{"compound": "Pd4InAl", "space_group": "Pmc21, No. 26", "method": "r²SCAN+rVV10", "elastic shear modulus [GPa]": 49, "Young's modulus (Y) [GPa]": 135}
{"compound": "La2InGe2", "space_group": "P4/mbm, No. 127", "method": "r²SCAN+rVV10", "elastic shear modulus [GPa]": 37, "Young's modulus (Y) [GPa]": 92}
{"compound": "LiCdAl3As4", "space_group": "P-43m", "method": "r²SCAN+rVV10", "elastic shear modulus [GPa]": 37, "Young's modulus (Y) [GPa]": 94}
{"compound": "YCuSb", "space_group": "P63/mmc", "method": "r2SCAN", "elastic shear modulus [GPa]": 53, "Young's modulus (Y) [GPa]": 131}
{"compound": "NaInSe", "space_group": "Cmcm, No. 63", "method": "r2SCAN", "elastic shear modulus [GPa]": 15, "Young's modulus (Y) [GPa]": 38}
{"compound": "PbCu6O8", "space_group": "Fm-3m, No. 225", "method": "r²SCAN+U", "elastic shear modulus [GPa]": 42, "Young's modulus (Y) [GPa]": 116}
{"compound": "Gd16NbSi7O40", "space_group": "P1", "method": "r2SCAN", "elastic shear modulus [GPa]": 57, "Young's modulus (Y) [GPa]": 150}
{"compound": "LaAuO2", "space_group": "R-3m, No. 166", "method": "r2SCAN", "elastic shear modulus [GPa]": 20, "Young's modulus (Y) [GPa]": 55}
{"compound": "KNa2SbO4", "space_group": "P2/c, No. 13", "method": "PBEsol", "elastic shear modulus [GPa]": 43, "Young's modulus (Y) [GPa]": 106}
{"compound": "Ti12Si17As7", "space_group": "Amm2, No. 38", "method": "r2SCAN", "elastic shear modulus [GPa]": 106}
{"compound": "BiRh2Te3", "space_group": "P21, No. 4", "method": "r2SCAN", "elastic shear modulus [GPa]": 56, "Young's modulus (Y) [GPa]": 141}
{"compound": "Y5Ge4Se14", "space_group": "C2/m, No. 12", "method": "r²SCAN+rVV10", "elastic shear modulus [GPa]": 14, "Young's modulus (Y) [GPa]": 35}